Calculated properties

[r2SCAN with HSE06's shift] SiO₂–Al₂O₃ glass (89.5 mol% SiO₂, 10.5 mol% Al₂O₃) (remark: a learned potential made the glass): calculated optical band gap (Tauc) = 7.013 eV, refractive index (633 nm) = 1.484
[r2SCAN with HSE06's shift] As₇Se₂₄S₆₉ glass (at.%) (remark: a learned potential made the glass; this method failed a lab check: Tauc gap, between like materials): calculated optical band gap (Tauc) = 2.105 eV
[r2SCAN with HSE06's shift] HfO₂–Y₂O₃–La₂O₃–Al₂O₃ glass (64.9 mol% HfO₂, 16.9 mol% Y₂O₃, 12.2 mol% La₂O₃, 6.1 mol% Al₂O₃) (remark: a learned potential made the glass): calculated optical band gap (Tauc) = 5.474 eV, refractive index (633 nm) = 2.036
[r2SCAN with HSE06's shift] TiO₂–Lu₂O₃–ZrO₂ glass (60 mol% TiO₂, 25 mol% Lu₂O₃, 15 mol% ZrO₂) (remark: a learned potential made the glass): calculated optical band gap (Tauc) = 4.313 eV, refractive index (633 nm) = 2.207